Computed values

zinc blende Al0.75Sc0.25N with Si on 12.5% of the cation sites and compensating vacancies on 4.17% of the cation sites (stress-free, one quasi-random Al28Sc12Si6N48 cell) was studied in r2SCAN+rVV10, where its effective coordination number of N equals 3.5 and its mean interatomic distance from N to its bonded neighbors equals 1.896 angstrom.